| Compound | Case | Theory | Remark | Transition level above valence band of Ge (-1/-2) [eV] |
|---|---|---|---|---|
| an O vacancy near the interface of GeO2 on Ge(001) | 0.4 Å into the amorphous GeO2 from interface 1, at a site bonded to 2 Ge | HISS | one site in one model; a metastable level in HSE06; the same calculation in HSE06 missed its lab check | 0.70 |
| near-interfacial oxygen vacancy in the Al2O3/Ge(001) system | a-Al2O3 region, 0.4 Å from interface 1 (top face of Ge(001) facing Al2O3) | hybrid DFT (HSE06) | one site in one model; a metastable level; includes a wider rearrangement of the stack; the carrier is trapped on other atoms nearby; its rebonding leaves an atom further out short of a bond; this method missed its lab check | 0.59 |